According to CCSD(T)//PBE0-D3(BJ), the gas-phase reaction Ti(NMe2)4(PH3) → Ti(NMe2)4 + PH3 (remark: not checked against measurements; a ligand is only loosely held) has a bond dissociation enthalpy at 298 K of 11.7 kJ/mol.

According to HSE06 on r²SCAN geometries, an O atom (bonded to 1 Ga and 3 Zn; 3.60 Å from the defect) at interstitial H (charge +1; as a hydroxyl; nearest metals Zn at 2.4 Å, Zn at 2.4 Å, Zn at 2.5 Å, Ga at 2.6 Å and Ga at 2.7 Å) in amorphous gallium zinc oxide with an atomic Ga:Zn ratio of 1:1 (remark: such values missed their lab check; a learned potential made the glass; includes a lasting rearrangement of the glass) has a quadrupole coupling C_Q of ¹⁷O of 1.93 MHz.

At the ωB97M-V//PBE0-D3(BJ) level, gaseous Cu(nacnac)2 (nacnac: N,N'-dimethyl-2,4-pentanediiminato) shows a ground-state spin multiplicity of 2.

According to optB88-vdW//rev-vdW-DF2, the reaction MoOBr4* → MoOBr3* + Br* on Si-terminated tetragonal MoSi2(112) (remark: this method puts whole depositions too far uphill; the surface itself rearranges) has a reaction energy (each species adsorbed separately) of -1.32 eV.

According to r²SCAN+rVV10, the layered hexagonal polymorph of AlN (kept unbuckled) with scandium on 50% of all metal sites and every other basal plane left dopant-free (no applied stress or strain, modeled with an Al₂₄Sc₂₄N₄₈ cell) has a mean Bader charge of Sc of 1.89 e, a mean Bader charge of Al of 2.48 e and a mean Bader charge of N of -2.19 e.

According to rev-vdW-DF2, dissociation of adsorbed CH₂OH into HCHO* and H* on Si-terminated NiSi₂(111) (remark: not checked against measurements) has a reaction energy (each species adsorbed separately) of -0.23 eV.

At the LDA level, layered hexagonal GaN alloyed with B (16.7% of the cation sublattice), flat layers imposed (in-plane cell vectors of the wurtzite phase's (0001) plane scaled by +3% biaxial strain, one special quasi-random Ga₄₀B₈N₄₈ cell) (remark: not checked against measurements) shows a lattice constant a of 3.140 Å and a lattice constant c of 4.972 Å.

According to DLPNO-CCSD(T)/CBS//B3LYP-D4 plus ωB97M-V/SMD solvation, the aqueous cleavage of the Si-Si bond of SiH2(SiH3)-SiH3 (a cluster model of silicon) by HF (no further explicit waters, etchant at 1 mol/L, direct path with no adduct) (remark: this method missed its lab check) has a Gibbs energy barrier at 25 °C (largest rise from the reactants or any minimum reached first) of 202.4 kJ/mol and a log10 of the Eyring rate per bond in s⁻¹ (25 °C, 1 mol/L of etchant) of -22.7.

At the rev-vdW-DF2 on r²SCAN+rVV10 geometries level, one Ta atom on free-standing monolayer 1T-TiS2 with two S vacancies, one in each face and as close as they can be (remark: not checked against measurements; the empty opening is metastable; a trap on the path costs more to leave; assumes that the spin changes freely) shows a barrier to pass through the sheet from where it lands of 1.22 eV.

According to RPBE//r²SCAN+rVV10, the reaction O-Hf(NEtMe)3* + NH3 → O-Hf(NH2)(NEtMe)2* + HNEtMe (co-reactant's ligand exchange; following O-H* + Hf(NEtMe)4 → O-Hf(NEtMe)3* + HNEtMe; the grafted Hf is bonded to one O and one OH of the surface) on hydroxylated α-cristobalite SiO₂(101) with 4.9 single silanols per nm² (slab model with a 1.63 nm² lateral cell) (remark: not checked against measurements; other bonds change too) has a reaction energy (from the separated reactants to the separated products) of -1.96 eV and a reaction energy (from the separated reactants to the adsorbed products, before desorption) of 0.13 eV.

At the ωB97M-V//ωB97X-D3(BJ) level, the gas-phase dissociative electron attachment e⁻ + SiH3(tBu) → SiH2(tBu)⁻ + H (remark: not checked against measurements) shows a thermochemical threshold energy at 0 K of 2.57 eV.

At the r²SCAN+rVV10 level, HCl-covered hydroxylated anatase TiO₂(001) (terminal OH density 4.7 nm⁻², HCl coverage 1.6 nm⁻²) (periodic surface cell, 1.28 nm² in area) (remark: from a provisional projection) shows a mean Cl-Ti ICOHP (added Cl bonded to 1 Ti) of -3.16 eV and a mean Cl-Ti bond order ICOBI (added Cl bonded to 1 Ti) of 0.60.